First-principles data

Task: estimate the r2SCAN's bands fitted to HSE06's (with spin-orbit coupling) result for LiRhSeS (P3m1, No. 156) (temperature: 300, bands: hse06, carriers: holes, doping: 19).
Answer: bandgap of the input band structure (HSE06 with SOC) 1.63 eV

Task: estimate the r2SCAN's bands fitted to HSE06's (with spin-orbit coupling) result for ZrSeS (P3m1) (temperature: 300, bands: hse06, carriers: electrons, doping: 19).
Answer: bandgap of the input band structure (HSE06 with SOC) 0.95 eV

Task: estimate the r2SCAN's bands fitted to HSE06's (with spin-orbit coupling) result for Au3TaTe4 (P-43m, No. 215) (temperature: 300, bands: hse06, carriers: electrons, doping: 19).
Answer: bandgap of the input band structure (HSE06 with SOC) 1.68 eV